First-principles data

trigonal S2Se4Ti2W in P3m1, No. 156 | sX-LDA (remark: doubtful: the gap is so narrow that the bands may be crossed or inverted) | calculated minimum direct band gap 1.039 eV
tetragonal AsCuIn2Se2 in I-4m2, No. 119 | DFT-HSE06 | calculated minimum direct band gap 0.542 eV